Calculated properties

BaSrCdAs₂(100) surface [Cmc2₁, no. 36], slab thickness = 4.5 Å / r²SCAN+D3(BJ)-ATM / valence band maximum below the vacuum level 2.54 eV
LaYBiTe [R3m], (11-20) surface, 4.5 Å film / r²SCAN+SOC (remark: doubtful: it includes the strain energy of another functional's geometry) / surface energy 0.77 J m⁻²
Ga₃AlP₂Sb₂ [Amm2, no. 38], neutral Al-site vacancy, supercell size: 32 atoms / r2SCAN / calculated electronic gap between occupied and empty levels 0.000 eV
InPd4Bi2Sb [Imm2] / PET-MAD-S 1.6 (machine-learned potential) / bulk modulus 92 GPa
InGaAl₂N₄(010) surface [C2/m, no. 12], slab thickness = 6.0 Å / HISS / calculated VBM–CBM gap 1.15 eV
Ag₅Se₄(101) surface [I4/m, no. 87], slab thickness = 11.8 Å / HSE06 / mean density of states in a window of roughly ±0.2 eV centred on E_F 0.243 states/eV per atom
B20 RuSi, Ni substitutional on Si, substituted fraction x = 1/16 / PBEsol (remark: doubtful: the moment doesn't fit the electron count, so bands are partly filled on this k-mesh) / net spin magnetic moment per cell 0.611 μ_B / highest spin moment of any atom 0.218 μ_B
MgHg₂Se₂S [P1, no. 1] / LDA / enthalpy of mixing ΔH_mix from the Cm end members MgHg₂S₃ and MgHg₂Se₃ 0.420 meV per atom
Sc₉Al₃N₂ [P-3m1, no. 164], neutral Sc-site vacancy (14-fold site), supercell size: 28 atoms / r²SCAN+rVV10 / mean density of states in a window of roughly ±0.4 eV centred on E_F 0.702 states/eV per atom
CuGe₃As₄(010) surface [Pmn2₁, no. 31], slab thickness = 13.3 Å / r2SCAN / work function φ 4.98 eV
double perovskite Ba2YSbO6 [Fm-3m], Mo substituting for Sb, 1 in 4 / rMS-RPBEl / net spin magnetic moment per cell 0.999 μ_B / highest spin moment of any atom 0.800 μ_B
K₅Na₃O₄ [Imm2, no. 44] / r²SCAN+rVV10 (remark: doubtful: it includes the strain energy of another functional's geometry) / enthalpy of mixing ΔH_mix from the P42/mnm end members K₂O and Na₂O 17.64 meV per atom
Lu₂S₃O [Cm, no. 8] / HSE06 / electron band mass 0.68 m_0
ThZrTiO₆ [Cm, no. 8], neutral Th-site vacancy, supercell size: 36 atoms / r²SCAN+D3(BJ)-ATM / calculated electronic gap between occupied and empty levels 0.722 eV
In3GaAs4 [P3m1], (11-20) surface, 4.2 Å film / HSE06 / conduction band minimum below the vacuum level 3.33 eV
Sr₂CaMgCl₈ [Immm, no. 71] / rSCAN (remark: doubtful: it includes the strain energy of another functional's geometry) / formation energy from the elements -2.57 eV per atom
MgTe [R-3m, no. 166], neutral F interstitial, supercell size: 28 atoms / r²SCAN+D3(BJ) / maximum atomic displacement in the host lattice 0.643 Å
Co₅Cu(11-20) surface [P-6m2, no. 187], slab thickness = 3.7 Å / r2SCAN / surface energy 2.42 J m⁻²
Ti₂Ru₄PtAl₃ [R3m, no. 160], neutral antisite Pt on the Ru sublattice (site 2 of 4), supercell size: 30 atoms / OFR2 / mean density of states in a window of roughly ±0.4 eV centred on E_F 0.232 states/eV per atom
Ti₆CO₂ [P-31m, no. 162], B substitutional on O, substituted fraction x = 1/6 / PBEsol / mean density of states in a window of roughly ±0.4 eV centred on E_F 0.843 states/eV per atom
NaGa₅S₉ [P1, no. 1], middle dopant pair / DD-PBE0 / calculated widest band gap in the vicinity of the Fermi level 2.854 eV / calculated electronic gap between occupied and empty levels 2.854 eV
RbBC₄N₄ [I4₁/a, no. 88], Si substitutional on B, substituted fraction x = 1/4 / HSE06 (remark: doubtful: it includes the strain energy of another functional's geometry) / substitution energy 2.90 eV
Sr₂CdAs₂ [Cmc2₁, no. 36], neutral Sr-site vacancy (5-fold site), 30-atom host supercell, chemical potentials taken from the elemental phases / PBEsol / defect formation energy 4.41 eV
Ba₃CaMg₂ [P4/mmm, no. 123], neutral Mg-site vacancy, supercell size: 24 atoms / HSEsol / mean density of states in a window of roughly ±0.4 eV centred on E_F 1.003 states/eV per atom